Computed values

optB86b-vdW gives tetragonal C1 Fe1 Y2 Zn1 in P4/mmm (under uniaxial strain of +3.6% in the [110] direction) a density of states within about 0.2 eV of the Fermi level of 0.442 states/eV per atom, an energy relative to the unstrained cell of 7.408 meV/atom and a uniaxial stress, positive in tension of 3.812 GPa.
DFT-HSE06 gives SrCaCuGa in Amm2 a density of states within about 0.2 eV of the Fermi level of 0.631 states/eV per atom and a mean Fermi velocity of 4.965 10⁵ m/s.
DFT (LDA) predicts that tetragonal Cu2 La2 N1 Sb2 in I4/mmm has a density of states within about 0.2 eV of the Fermi level of 0.612 states/eV per atom.
TPSS gives cubic Hg1 Ni1 in Pm-3m (-1.5% (001) biaxial strain) a density of states within about 0.2 eV of the Fermi level of 0.601 states/eV per atom and a mean Fermi velocity of 5.490 10⁵ m/s.
DFT-r2SCAN gives cubic Au1 Cu4 Hf1 in F-43m (-1% (001) biaxial strain) a density of states within about 0.2 eV of the Fermi level of 0.493 states/eV per atom, an energy relative to the unstrained cell of 2.456 meV/atom and a mean in-plane stress, positive in tension of -2.949 GPa.
HSE06+D3(BJ) gives ZrTiSe2Te2 in P3m1 (+0.5% uniaxial strain along [11-20]) a density of states within about 0.2 eV of the Fermi level of 0.201 states/eV per atom, an energy relative to the unstrained cell of 0.213 meV/atom and a uniaxial stress, positive in tension of 0.491 GPa.
vdW-DF3-opt2 predicts that trigonal Se6 Ta1 Ti1 Zr1 in P3m1 has a density of states within about 0.2 eV of the Fermi level of 0.402 states/eV per atom.
r2SCAN+SOC gives hexagonal Ca1 Mg3 in P63/mmc (in the unit cell of Mg3Y) a density of states within about 0.2 eV of the Fermi level of 0.564 states/eV per atom.
rVV10 gives monoclinic Nb1 Pt2 S6 in C2/m a density of states within about 0.2 eV of the Fermi level of 0.613 states/eV per atom.
DFT-r2SCAN gives rhombohedral Cl1 La2 N1 in R-3m (in the unit cell of La2CCl) a density of states within about 0.2 eV of the Fermi level of 0.286 states/eV per atom, a mean Fermi velocity of 3.598 10⁵ m/s, a Drude plasma energy (mean over directions) of 2.079 eV, a Drude plasma energy (in the basal plane) of 2.513 eV, a resistivity times mean free path, ρλ (mean over directions) of 49.51 10⁻¹⁶ Ω m² and a resistivity times mean free path, ρλ (in the basal plane) of 34.75 10⁻¹⁶ Ω m².
DFT-r2SCAN predicts that trigonal Cu1 Y3 Zn2 in P-3m1 (in the unit cell of Y3AuZn2) has a density of states within about 0.2 eV of the Fermi level of 0.797 states/eV per atom, a Drude plasma energy (mean over directions) of 3.837 eV, a Drude plasma energy (in the basal plane) of 4.033 eV, a Drude plasma energy (along c) of 3.412 eV, a resistivity times mean free path, ρλ (mean over directions) of 14.59 10⁻¹⁶ Ω m² and a resistivity times mean free path, ρλ (in the basal plane) of 13.14 10⁻¹⁶ Ω m².
DFT-r2SCAN predicts that tetragonal Cu2 Nb3 in I4/mmm has a density of states within about 0.2 eV of the Fermi level of 0.586 states/eV per atom, a Drude plasma energy (mean over directions) of 4.974 eV, a Drude plasma energy (in the basal plane) of 5.239 eV, a resistivity times mean free path, ρλ (mean over directions) of 10.42 10⁻¹⁶ Ω m², a resistivity times mean free path, ρλ (in the basal plane) of 9.027 10⁻¹⁶ Ω m² and a resistivity times mean free path, ρλ (along c) of 15.07 10⁻¹⁶ Ω m².